DFT results

The reaction WF6 → WF5* + F* (opening one of the surface's Si-O bonds) on amorphous SiO2 with 4.1 OH per nm² (1.45 nm² cell, gas at 10 Pa) was studied in transition-state theory on optB88-vdW//r2SCAN+rVV10 (remark: r2SCAN+rVV10 missed its lab check on sticking probabilities; one patch of a glass that a learned potential made; the slab has a lower form; with estimated vibrations), where its log10 k$_{fwd}$ (k$_{fwd}$ in s⁻¹, adsorbed reactant) at 250 °C equals 1.4.
Within RPBE-D3//r2SCAN+rVV10, MoO$_{2}$Cl$_{2}$ adsorbed on the fluorinated m-ZrO$_{2}$($\bar{1}$11) surface with a surface F density of 18.0 nm⁻² (molecularly adsorbed at 0.75 per nm²) (remark: not checked against measurements; the surface is metastable, as it has a lower form; a bond of the surface opens) is found to have an energy of adsorption, negative when adsorption is favorable of -0.69 eV.
Within optB88-vdW//r2SCAN+rVV10, the reaction O-H* + HfCp2Cl2 → O-Hf(C5H5)Cl2* + CpH (HfCp2Cl2 = dichlorobis(cyclopentadienyl)hafnium) at a full inhibitor layer of bis(dimethylamino)dimethylsilane (bound by SiMe2(NMe2)2 + H* → SiC4H12N* + C2H7N; 1.7 per nm²) on amorphous HfO$_{2}$ surface bearing 6.7 OH groups per nm² (1.19 nm² of surface per supercell) (remark: not checked against measurements; from a constrained structure, not a true saddle; one patch of a glass that a learned potential made) is found to have a transition-state level, with the zero of energy at the separated reactants of 1.58 eV, a barrier height measured from the adsorbed state of 2.47 eV and an E$_{TS}$(inhibited) − E$_{TS}$(uninhibited), each at its best site of 2.31 eV.
Within ωB97M-V/SMD//B3LYP-D4, the aqueous cleavage of the Si-O bond of Si(CH(CH3)2)(OH)2-OSiH3 (a cluster model of a low-k film or a silane's monolayer) by OH⁻ (3 additional explicit water molecules, 1 M etchant, associative mechanism) (remark: this method missed its lab check) is found to have a Gibbs free energy barrier at 25 °C (largest rise from the reactants or any preceding minimum) of 57.0 kJ mol⁻¹, a log10 of the per-bond transition state theory rate in s⁻¹ at 25 °C in 1 M etchant of 2.8 and a common logarithm of the per-bond second-order rate constant k$_{2}$ in L mol⁻¹ s⁻¹ (Eyring theory, 25 °C, infinite dilution) of 4.8.